First-principles data

Q: What does r²SCAN+U, at 300 K with vibrations give for perovskite calcium manganite in #62?
A: The r2SCAN+U volume at 300 K including vibrational effects is 10.44 Å³ per atom.

Q: What does r²SCAN+U give for Cu$_{3}$Ga$_{2}$AlO$_{6}$ in #193?
A: The E$_{form}$ is -1.86 eV atom⁻¹.